MACE-MPA-0 (machine-learned potential) gives rhombohedral TaNb2TiC3 in No. 160 a formation energy of -0.6 eV per atom.